DFT results

Task: estimate the HSE06 + Boltzmann transport with a constant relaxation time result for Au3Ca5 (I4/mcm) (r2SCAN-relaxed structure) (remark: the same calculation in r2SCAN missed its lab check on Hall coefficients for a constant mean free path; a component's sign depends on the scattering that is assumed).
Answer: ordinary weak-field Hall coefficient at 295 K (negative if electron-like) (field along a) -11.5 ×10⁻¹⁰ m³/C, ordinary weak-field Hall coefficient at 295 K (negative if electron-like) (field along c) -3.07 ×10⁻¹⁰ m³/C and ordinary weak-field Hall coefficient at 295 K (negative if electron-like) (averaged over directions) -8.70 ×10⁻¹⁰ m³/C

Q: What does PBEsol + Boltzmann transport with a constant mean free path give for SnZnLa (P63/mmc) (r2SCAN-relaxed structure) (remark: the same calculation in r2SCAN missed its lab check; the mean Hall coefficient's sign depends on the scattering that is assumed)?
A: The ordinary weak-field Hall coefficient at 295 K (negative if electron-like) (field along a) is -20.1 ×10⁻¹⁰ m³/C, the ordinary weak-field Hall coefficient at 295 K (negative if electron-like) (field along c) is -4.10 ×10⁻¹⁰ m³/C and the ordinary weak-field Hall coefficient at 295 K (negative if electron-like) (averaged over directions) is -14.8 ×10⁻¹⁰ m³/C.

Task: estimate the HSE06 + Boltzmann transport with a constant mean free path result for ZrRhSn (P-62c) (r2SCAN structure) (remark: the same calculation in r2SCAN missed its lab check; so anisotropic that a polycrystal's value can lie far from the mean).
Answer: ordinary weak-field Hall coefficient at 295 K (negative if electron-like) (field along a) -9.18 ×10⁻¹⁰ m³/C, ordinary weak-field Hall coefficient at 295 K (negative if electron-like) (field along c) -24.2 ×10⁻¹⁰ m³/C and ordinary weak-field Hall coefficient at 295 K (negative if electron-like) (averaged over directions) -14.2 ×10⁻¹⁰ m³/C

Task: estimate the r²SCAN + Boltzmann transport with a constant relaxation time result for BiAgCa (P63/mmc) (r2SCAN-relaxed structure) (remark: this method missed its lab check on Hall coefficients for a constant mean free path; without dispersion, so weakly bound layers or chains may lie too far apart; its Fermi surface is small, so slight doping could change this greatly; the mean Hall coefficient's sign depends on the scattering that is assumed; so anisotropic that a polycrystal's value can lie far from the mean).
Answer: ordinary weak-field Hall coefficient at 295 K (negative if electron-like) (field along a) 421 ×10⁻¹⁰ m³/C, ordinary weak-field Hall coefficient at 295 K (negative if electron-like) (field along c) 341 ×10⁻¹⁰ m³/C and ordinary weak-field Hall coefficient at 295 K (negative if electron-like) (averaged over directions) 394 ×10⁻¹⁰ m³/C